First-principles data

When the (10-10) face of CrMn3Te4 in P-3m1, no. 164 (7.1 Å thin film) is calculated with DFT-PBEsol (remark: not the ground state; doubtful), the density of states within about 0.2 eV of the Fermi energy is 0.738 states/eV per atom and the degree of spin polarisation around EF is 12.09 %.